Computed values

The (001) facet of B19 MoRh (thickness t = 19.1 Å) was studied in optB88-vdW (remark: doubtful: it includes the strain energy of another functional's geometry), where its surface energy per unit area equals 2.38 J m-2.
Within r²SCAN+D3(BJ), Sn substituting for Sb (site 2 of 5) in BiSb5S2Te7 [P1] (1 in 10) is found to have a calculated width of the largest electronic gap close to E_F of 0.321 eV and a calculated E_LUMO − E_HOMO of 0.000 eV.
A neutral Na interstitial in Na2ThF6 [P-31m] (27-atom cell) was studied in PBEsol0 (remark: doubtful: the moment doesn't fit the electron count, so bands are partly filled on this k-mesh), where its calculated E_LUMO − E_HOMO equals 0.000 eV, its cell spin magnetic moment equals 0.750 μB and its max. atomic spin moment m_s equals 0.203 μB.
A neutral aluminum-on-zirconium antisite (next to 8 In and 4 Zr) in Zr3In2Al [P4/mmm, tetragonal] (24-atom supercell) was studied in WC, where its near-Fermi-level density of states (DOS, window half-width ≈ 0.4 eV) equals 0.634 states/eV per atom.
Within WC, the (110) surface of fluorite-type PtSn2 [Fm-3m] (11.4 Å film) (remark: doubtful: it includes the strain energy of another functional's geometry) is found to have a surface energy per unit area of 0.74 J m-2.
Within r2SCAN, Hf2AlSi2 [Immm, orthorhombic] is found to have a unit-cell edge length a of 3.842 angstrom, a cell parameter along the b axis of 5.567 angstrom, a c-axis length of 7.756 angstrom, a theoretical density of 8.812 g/cm^3, an average nearest-neighbour interatomic distance of 2.554 angstrom and a minimum distance between any two atoms of 2.372 angstrom.
A sodium-for-tantalum substitution in trirutile NiTa2O6 (1 of 8 replaced) was studied in r2SCAN, where its cell spin magnetic moment equals 4 μB and its max. atomic spin moment m_s equals 1.002 μB.
MnRuRhSi [F-43m, cubic] was studied in PBEsol, where its magnetization M equals 1.00 μB/atom.